Calculations on TaCrN2 in P3m1 with MACE-MPA-0 (machine-learned potential) yield a lowest optical phonon frequency at Γ (imaginary shown as negative) of 111.1 1/cm.
With SevenNet-0 (machine-learned potential), we obtain for Ca2Sc2O5 in Ima2 a lowest optical phonon frequency at Γ (imaginary shown as negative) of -88.62 1/cm.
With RPBE, we obtain for CaSO4 (anhydrous calcium sulfate) in F-43m (+1% uniaxial strain along [111]) a lowest optical phonon frequency at Γ (imaginary shown as negative) of -36.60 1/cm, an average electronic part of the relative permittivity of 1.825, a static refractive index n(0) averaged over directions of 1.351 and a birefringence Δn (ne − no) of 0.002. In experiments on unstrained CaSO4 (anhydrite), the refractive index is 1.57 (at 589 nm, birefringent, single value). In experiments on unstrained CaSO4 (anhydrite, Cmcm), the electronic permittivity is 2.5 (polycrystal, at optical frequencies) and the size of the birefringence is 0.044 (at 589 nm).
With PET-OMAD-S (machine-learned potential), we obtain for ScAl2N3 in P3m1 a lowest optical phonon frequency at Γ (imaginary shown as negative) of 129.2 1/cm.
With PBEsol, we obtain for hcp aluminium in P63/mmc (-2.4% biaxial strain in the (0001) plane) a lowest optical phonon frequency at Γ (imaginary shown as negative) of 138.7 1/cm.
With MACE-MPA-0 (machine-learned potential), we obtain for Mg4GeSiO8 in I-4 a lowest optical phonon frequency at Γ (imaginary shown as negative) of 112.8 1/cm.
Calculations on Sn3CO8 in C2 with MACE-MPA-0 (machine-learned potential) yield a lowest optical phonon frequency at Γ (imaginary shown as negative) of 65.12 1/cm.
Calculations on 2H-gold (+1.8% shear strain between [1-100] and [0001]) with MACE-MPA-0 (machine-learned potential) yield a lowest optical phonon frequency at Γ (imaginary shown as negative) of 38.18 1/cm.